Computed values

ωB97X-D3(BJ) gives the gas-phase reaction MoCl5 + Si(O)(OSiH3)2 → Mo(OSiCl(OSiH3)2)Cl4 (second reactant: a molecular model of a silanone, which is an Si=O; surface modeled: silica) a Hirshfeld partial charge on Mo in the reaction product of 0.75 e and a Hirshfeld charge q(Si) at the product's reaction site of 0.56 e.
r2SCAN+rVV10 gives the HCl adsorption complex on clean Ti(0001) (coverage 0.84 per nm², reacted: split into Cl (on Ti) and H (on Ti), 1 Cl-H bond opened) (remark: this method missed its lab check; the slab's magnetism is unchecked; the slab's magnetism is probably much exaggerated) a ΔE$_{ads}$, reactive, from the gas phase (exothermic < 0) of -4.15 eV.
optB88-vdW//r2SCAN+rVV10 gives the reaction Ru(EtCp)2 → C14H17Ru* + H* (by C-H scission; Ru(EtCp)2 = bis(ethylcyclopentadienyl)ruthenium) at a full inhibitor layer of aniline (bound by aniline → C6H6N* + ½ H2; 2.6 per nm²), less one molecule per cell, on clean (110) surface of molybdenum (1.54 nm² of surface per supercell) (remark: not checked against measurements) a transition-state level, with the zero of energy at the separated reactants of -0.73 eV, a ΔE‡ (from the adsorbed state) of 0.19 eV, an E$_{TS}$(inhibited) − E$_{TS}$(uninhibited), each at its best site of 1.76 eV and a reaction energy from the separated reactants to the adsorbed products of -1.69 eV.
r2SCAN-D4/SMD//B3LYP-D4 gives acid-mediated (H$_3$O⁺) hydrolytic scission of the Si–O bond in aqueous Si(OH)$_3$-OSn(OH)$_3$ (a molecular model of tin silicate) (3 extra explicit H2O, [etchant] = 1 M, associative pathway) (remark: this method missed its lab check; includes the metal's uptake of water; the metal may hold too few waters; forms with a further bridge, which can be much lower, were left out) a relative free energy of the product complex (PC) at 25 °C, with the sum of the isolated reactants set to zero of -30.3 kJ mol⁻¹.
r2SCAN + Landauer transport predicts that the asymmetric 35.4° grain boundary (1 -4 1)/(-11 -4 5) (Σ27) in fcc Cu (remark: this method missed its lab check) has a specific resistance (resistance × area) of 0.167 fΩ m², a mean electron reflection probability of 15.9 % and a Landauer conductance divided by cross-sectional area of 0.9511 ×10¹⁵ S/m².
PBE0-D3(BJ)//ωB97X-D3(BJ) gives the gas-phase dissociation Zn(Me-amd)2 → Zn(Me-amd) + Me-amd (Me-amd: N,N'-dimethylacetamidinato) (remark: not checked against measurements) a dissociation energy at 0 K of 3.57 eV.
scalar-relativistic MP2 gives an isolated system of one neutral sulfur atom and one neutral indium atom (lowest-energy state found, zero impact parameter, as a function of c.m. collision energy) (remark: not checked against measurements) a minimum approach distance at an energy of 1 eV of 1.751 Å, a minimum approach distance at an energy of 3 eV of 1.681 Å, a minimum approach distance at an energy of 10 eV of 1.529 Å, a minimum approach distance at an energy of 30 eV of 1.314 Å, a minimum approach distance at an energy of 100 eV of 1.035 Å and a minimum approach distance at an energy of 300 eV of 0.802 Å.
scalar-relativistic CCSD(T) gives an isolated pair of neutral Xe and Tl atoms (lowest electronic state found, classical scattering by the repulsive part of the potential, by centre-of-mass energy) (remark: not checked against measurements; less sure, as one determinant describes the pair poorly) a transport cross-section σ$_{tr}$ at E = 1000 eV of 2.37 Å² and a transport cross-section σ$_{tr}$ at E = 3000 eV of 1.32 Å².